DFT results

Q: What does MACE-MPA-0 (machine-learned potential) give for the (100) surface of PtNiSi2 (Pmn21) (10.6 Å film)?
A: The surface energy γ is 1.63 J m⁻².

Task: estimate the DFT-r2SCAN result for orthorhombic V3B4(1 0 0) (Immm, no. 71) (4.4 Å thick film) (remark: doubtful: it includes the strain energy of another functional's geometry).
Answer: surface energy γ 3.96 J m⁻²

Q: What does PET-OMat-S (machine-learned potential) give for the (11-20) surface of CsKBr2 (R-3m) (9.9 Å film)?
A: The surface energy γ is 0.16 J m⁻².

When the (001) surface of MgO (Fm-3m) is measured, the surface energy is 1.15 J/m² (single crystal, (001) face, 298 K, in air, cleavage).
Task: estimate the DFT (LDA) result for cubic MgO(0 0 1) (Fm-3m, no. 225) (12.6 Å thick film).
Answer: surface energy γ 1.27 J m⁻²

Q: What does DFT (LDA) give for tetragonal Hf3Si2(1 0 0) (P4/mbm, no. 127) (7.0 Å thick film) (remark: doubtful: it includes the strain energy of another functional's geometry)?
A: The surface energy γ is 2.68 J m⁻².

Q: What does DFT-PBEsol give for tetragonal CuAgTi4(1 1 0) (P4/mmm, no. 123) (6.2 Å thick film)?
A: The surface energy γ is 2.14 J m⁻².

Q: What does WC give for rhombohedral TaTiC2(11-20) (R-3m, no. 166) (4.6 Å thick film) (remark: doubtful: it includes the strain energy of another functional's geometry)?
A: The surface energy γ is 4.07 J m⁻².

Q: What does MACE-MPA-0 (machine-learned potential) give for cubic Tl3Gd(1 1 1) (Pm-3m, no. 221) (5.5 Å thick film)?
A: The surface energy γ is 0.52 J m⁻².

Task: estimate the DFT-PBEsol result for C14 Os2Zr(10-10) (9.0 Å thick film).
Answer: surface energy γ 3.03 J m⁻²

Q: What does MACE-MPA-0 (machine-learned potential) give for the (001) surface of galena (PbS) (Fm-3m) (14.7 Å film)?
A: The surface energy γ is 0.20 J m⁻².

Q: What does DFT-PBE give for the (010) surface of CoNiGeSi (P21/m) (8.1 Å film) (remark: doubtful: it includes the strain energy of another functional's geometry)?
A: The surface energy γ is 1.95 J m⁻².

Q: What does DFT-PBE give for the (11-20) surface of MgAl2N2 (R-3m) (6.1 Å film)?
A: The surface energy γ is 1.69 J m⁻².

Q: What does RPBE give for tetragonal TiSiO4(1 1 0) (I41md, no. 109) (6.6 Å thick film) (remark: doubtful: it includes the strain energy of another functional's geometry)?
A: The surface energy γ is 0.31 J m⁻².

Q: What does DFT (LDA) give for monoclinic Al9Nb2Ti(1 0 0) (C2/m, no. 12) (20.4 Å thick film)?
A: The surface energy γ is 1.92 J m⁻².

Task: estimate the PBE+D3 result for orthorhombic Al3P2As(0 1 0) (Imm2, no. 44) (5.9 Å thick film) (remark: doubtful: it includes the strain energy of another functional's geometry).
Answer: surface energy γ 1.17 J m⁻²

Task: estimate the SevenNet-l3i5 (machine-learned potential) result for trigonal NiPt2(0001) (P-3m1, no. 164) (19.4 Å thick film).
Answer: surface energy γ 1.13 J m⁻²

Task: estimate the DFT (LDA) result for tetragonal NbH(0 0 1) (I4/mmm, no. 139) (5.9 Å thick film) (remark: doubtful: it includes the strain energy of another functional's geometry).
Answer: surface energy γ 2.93 J m⁻²

Task: estimate the DFT-PBEsol result for MnP-type NiGe(1 0 0) (10.6 Å thick film).
Answer: surface energy γ 2.02 J m⁻²

Q: What does DFT-PBE give for monoclinic Nb2Ta2TiN5(1 0 0) (C2/m, no. 12) (13.9 Å thick film) (remark: doubtful: it includes the strain energy of another functional's geometry)?
A: The surface energy γ is 1.74 J m⁻².

Task: estimate the DFT-PBE result for orthorhombic TiSi(0 1 0) (Cmmm, no. 65) (18.8 Å thick film).
Answer: surface energy γ 1.15 J m⁻²

Task: estimate the DFT-r2SCAN result for the (11-20) surface of Zn4S3Te (P3m1) (5.9 Å film) (remark: doubtful: it includes the strain energy of another functional's geometry).
Answer: surface energy γ 0.38 J m⁻²

Task: estimate the DFT (LDA) result for trigonal ZrCs2F6(10-10) (P-3m1, no. 164) (16.1 Å thick film).
Answer: surface energy γ 0.24 J m⁻²

Q: What does DFT-PBEsol give for B11 AgZr(0 0 1) (6.5 Å thick film)?
A: The surface energy γ is 2.62 J m⁻².

Task: estimate the SevenNet-0 (machine-learned potential) result for orthorhombic ordered Ta0.5Nb0.5As0.5P0.5(0 1 0) (Imm2, no. 44) (8.5 Å thick film).
Answer: surface energy γ 1.90 J m⁻²